{"formula": "Mg₃RhPt₂", "sg": "No. 164", "case": "(101̄0)-oriented surface, t_film = 3.8 Å", "xc": "r²SCAN+SOC", "remark": "doubtful", "electronic DOS in a window of about ±0.2 eV centered on the Fermi energy [states/eV per atom]": 0.715}
{"formula": "Mn₄FePtNi₄", "sg": "No. 83", "xc": "DFT-PBEsol", "electronic DOS in a window of about ±0.2 eV centered on the Fermi energy [states/eV per atom]": 0.785, "spin polarization near EF [%]": -47.20, "Voigt–Reuss–Hill shear modulus [GPa]": 61.74, "E_Hill [GPa]": 165.7, "elastic stiffness coefficient c11 [GPa]": 270.0, "elastic stiffness coefficient c12 [GPa]": 110.0}
{"formula": "ScFe4Si2", "sg": "P42/mnm", "case": "(001) surface, 5.6 Å film", "xc": "HISS", "electronic DOS in a window of about ±0.2 eV centered on the Fermi energy [states/eV per atom]": 0.305, "spin polarization near EF [%]": 25.85, "largest local spin magnetic moment μ_spin [Bohr magnetons]": 2.994}
{"formula": "Ca₅PdAg₄", "sg": "No. 123", "case": "(101)-oriented surface, t_film = 7.1 Å", "xc": "optB88-vdW", "electronic DOS in a window of about ±0.2 eV centered on the Fermi energy [states/eV per atom]": 0.466}